Calculated properties

crystal	case	method	remark	energy of the transition state less that on the clean surface, both relative to the gas [eV]
the reaction Rh(acac)(cod)* → Rh(CH3C(O)CHC(CH2)O)(cod)* + H* on Rh(211) precovered with 5.6 Al per nm²	1.78 nm² cell, acac: acetylacetonate, cod: 1,5-cyclooctadiene	r2SCAN+rVV10//rev-vdW-DF2	the same calculation in rev-vdW-DF2 missed its lab check on clean surfaces' barriers; the clean surface was searched harder than the layer; the slab's lower magnetic state isn't used	0.69
surface step H2O* + Cl* → HCl* + OH* on an Mo(110) slab carrying 5.3 preadsorbed Cl atoms per nm²	A = 1.12 nm²	RPBE//rev-vdW-DF2	the saddle has no imaginary mode on a rigid slab; the layer rearranges into a higher form than its reference, and a lower one may exist; the clean surface's value is doubtful	0.42
formation of SiH3* and H* from SiH4* on the Ni/Si-terminated NiSi(111) slab with CH2CHCH2 preadsorbed at a surface density of 1.7 nm⁻²	A = 1.16 nm²	RPBE//rev-vdW-DF2	it binds differently on the clean surface; the clean surface's value is doubtful	0.00
the reaction SiH3N(CH3)2* → N(CH3)2* + SiH3* on Si-terminated NiSi2(111) precovered with 8.7 Cl per nm²	1.15 nm² cell	rev-vdW-DF2	this method missed its lab check on clean surfaces' barriers; the surface itself rearranges; it binds differently on the clean surface; the clean surface's value is doubtful	3.18